With r2SCAN+rVV10, we obtain for the band of the Si-O stretch of OH bonded to Si (mixed with the motion of the slab's own bonds; bend of OH bonded to Si; the higher in wavenumber of 2 such; one mode per cell) at the reacting site after the step O-H* + SiPh(OMe)3 → O-SiPh(OMe)2* + MeOH on α-cristobalite SiO$_2$(101) surface with 4.9 single silanol groups per nm² (cell covering 1.6 square nanometres) (remark: the product may have lower forms) a mean length of the bonds involved in the stretch of 1.607 Å, a bond-projected interatomic force constant in Cartesian coordinates of 29.7 eV/Å² and a contribution of the assigned motion to the band of 48 %.